Simulation summary

Q: What does r²SCAN give for a neutral Bi vacancy defect in rhombohedral SrBi2Al2O7 (R32) (48-atom supercell, elemental reference states)?
A: The formation energy is 7.56 eV.

Task: estimate the r²SCAN result for the (110) facet of monoclinic YAgS2 (C2/m) (t_film = 11.5 Å).
Answer: electron affinity 3.05 eV

Task: estimate the SevenNet-0 (machine-learned potential) result for a Ba substitutional on Rb in monoclinic RbBS3 (P21/c) (substituted fraction x = 1/8).
Answer: substitution energy -1.69 eV

Q: What does GGA-PBEsol give for monoclinic Ag3TeSeS2F (Cm)?
A: The onset of strong absorption (10 per μm) is 1.449 eV, the reflectance at 589 nm is 33.49 %, the refractive index at 589 nm is 3.283, the extinction coefficient at 589 nm is 1.183, the refractive index at 193 nm is 2.034 and the extinction coefficient at 193 nm is 1.514.

Task: estimate the GGA-PBEsol result for a Co substitutional on Ir in cubic Ca4Ir (Pm-3m) (substituted fraction x = 1/8).
Answer: substitution energy 1.46 eV

Q: What does r²SCAN give for a Fe substitutional on Mn in a sheet of Mn2CoO6 (doped with 16.7% iron) (remark: not the ground state)?
A: The density of states within about 0.4 eV of the Fermi level is 0.179 states/eV per atom, the spin polarisation near the Fermi level is -85.97 %, the net spin moment of the cell is 20 μB and the largest spin moment on one atom is 2.683 μB.

Q: What does HSE give for a neutral C vacancy defect (next to 3 Hf and 3 Sc) in trigonal Sc3HfSn2C2 (P3m1) (32 atoms per supercell)?
A: The density of states within about 0.4 eV of the Fermi level is 0.326 states/eV per atom.

Q: What does r²SCAN give for tetragonal ZnCdGa (P4/nmm)?
A: The density of states within about 0.4 eV of the Fermi level is 0.311 states/eV per atom.

Q: What does TASK give for a Sc substitutional on Sn in ilmenite-type calcium tin oxide (substituted fraction x = 1/8)?
A: The net spin moment of the cell is 1 μB and the largest spin moment on one atom is 0.140 μB.

Task: estimate the GGA-PBEsol result for a neutral Se vacancy defect in orthorhombic lead diselenide (Pnnm) (24 atoms per supercell).
Answer: mean outward shift of the defect site's first shell of neighbours -0.278 Å and largest shift of a host atom 0.303 Å

Q: What does DD-r2SCANH give for a neutral O interstitial defect in trigonal RbLiSiF6 (P312) (27 atoms per supercell)?
A: The calculated widest gap near the Fermi level is 12.11 eV and the calculated gap between filled and empty levels is 12.11 eV.

Q: What does WC give for Zr4IrGa (I422) (remark: doubtful: it includes the strain energy of another functional's geometry)?
A: The formation energy is -0.55 eV per atom.

Q: What does DFT-LDA give for the (110) facet of tetragonal Nb2Rh3Zn (P4/mmm) (t_film = 6.1 Å)?
A: The density of states within about 0.2 eV of the Fermi level is 0.852 states/eV per atom.

Task: estimate the GGA-PBEsol result for a neutral Mg vacancy defect in monoclinic MgPt5Ag2 (C2/m) (32-atom supercell, elemental reference states).
Answer: formation energy 3.23 eV

Q: What does r2SCAN+D3(BJ)-ATM give for orthorhombic AgCu2BiSe4 (Fmm2)?
A: The density of states within about 0.4 eV of the Fermi level is 0.561 states/eV per atom.

Q: What does HSE give for a Ge substitutional on S (site 1 of 3) in 6H-zinc(II) sulfide (P63mc) (substituted fraction x = 1/24) (remark: doubtful: it includes the strain energy of another functional's geometry)?
A: The substitution energy is 4.68 eV.